r2SCAN+rVV10 predicts that a (111̄)-oriented surface of Cs₃P₂ (C2/c) (remark: on (11−1), O next to Cs, H to Cs and P) has an activation barrier E_a for H₂O(ads) dissociation with the exchange-correlation functional employed of 0.31 eV, an energy of the H₂O splitting transition state in the functional used for this attempt of -0.64 eV and an energy of H₂O fragments coadsorbed on neighboring sites, in the trial's functional of -1.24 eV.